DFT results

* GeSi₂N₄ in Pm, -1% uniaxial deformation along [001]: GGA-PBE CBM effective mass 0.40 m₀
* ZrHf₂S₆ in C2/m: PBE+D3(BJ) (remark: doubtful) CBM effective mass 0.58 m₀
* LaBaNaTeO₆ in F4̄3m: r2SCAN+D4 (remark: doubtful) CBM effective mass 5.26 m₀
* Bi₃Ba₄NaO in I4/mcm: DFT-LDA CBM effective mass 0.42 m₀